DFT results

Q: What does PBEsol give for Au$_2$In$_5$ in C2/m?
A: The formation energy is -0.08 eV/atom.

Q: What does r2SCAN give for RhNi$_3$Ag$_4$ in R3m (remark: doubtful)?
A: The formation energy is 0.25 eV/atom.

Task: estimate the r2SCAN+rVV10 result for WTa$_2$S$_2$Se$_2$Te$_2$ in P3m1.
Answer: formation energy -0.65 eV/atom

Task: estimate the r2SCAN+D3(BJ)-ATM+SOC result for Ta$_2$MoS$_5$Se in Cm (remark: doubtful: it includes the strain energy of another functional's geometry).
Answer: formation energy -1.14 eV/atom

Task: estimate the PET-MAD-S 1.6 (machine-learned potential) result for Ag$_{12}$Sn$_3$Sb in Fmm2.
Answer: formation energy 0.03 eV/atom

Q: What does AM05 give for KReBr6 in R-3 (remark: doubtful: it includes the strain energy of another functional's geometry)?
A: The formation energy is -0.65 eV/atom.

Q: What does MACE-MPA-0 (machine-learned potential) give for Sr$_2$PdAg in Fm$\bar{3}$m?
A: The formation energy is -0.41 eV/atom.

Task: estimate the HSE06 result for MnCo$_7$ in Im$\bar{3}$m.
Answer: formation energy -0.26 eV/atom

Task: estimate the LAK result for Hf$_3$Mn$_4$Al in R$\bar{3}$m (remark: doubtful: it includes the strain energy of another functional's geometry).
Answer: formation energy 0.04 eV/atom

Task: estimate the SevenNet-0 (machine-learned potential) result for CaTiPb$_2$O$_6$ in F$\bar{4}$3m.
Answer: formation energy -1.93 eV/atom

Q: What does optB88-vdW give for YLu$_2$Au$_3$ in P4/mmm?
A: The formation energy is -0.91 eV/atom.

Q: What does GAM give for Co$_6$Pt$_2$FeNi in Amm2 (remark: doubtful: it includes the strain energy of another functional's geometry)?
A: The formation energy is 0.05 eV/atom.